Q: What does DFT-HSE06 give for Cu1 S2 (space group #58) (remark: not checked against measurements)?
A: The ballistic conductance per area (across the (001) plane) is 0.585 ×10¹⁵ S/m², the ballistic conductance per area (across the (100) plane) is 0.711 ×10¹⁵ S/m², the ballistic conductance per area (across the (010) plane) is 0.490 ×10¹⁵ S/m², the ballistic conductance per area (across the (110) plane) is 0.663 ×10¹⁵ S/m², the ballistic conductance per area (across the (101) plane) is 0.616 ×10¹⁵ S/m² and the ballistic conductance per area (across the (011) plane) is 0.587 ×10¹⁵ S/m².

Q: What does ωB97M-V/SMD//B3LYP-D4 give for the second transition state in the aqueous oxidation of the Si-Si bond of SiF-Si at a corner of a ten-atom cage cut from silicon and capped with H, as on a (111) face (a cluster model of silicon) by peracetic acid (3 further explicit waters, etchant at 1 mol/L, multistep oxidation; at this point: Si-O forms, Si-Si breaks, O-O breaks and H transfer)?
A: The Si-Si Wiberg bond order (bond to the leaving group) is 0.76, the intrinsic atomic orbital charge on the central Si is 0.84 e and the intrinsic atomic orbital charge on the leaving Si is 0.18 e.